Q: What does r²SCAN+rVV10 give for a (110) slab of VAs (vanadium monoarsenide) [P6_3/mmc, #194]?
A: The specific surface energy is 1.69 J m-2.